Computed values

TiSnS3Se (Imm2), As substituting for Se, 1 in 6; r²SCAN+SOC; electronic DOS in a window of about ±0.4 eV centered on the Fermi energy 0.210 states/eV per atom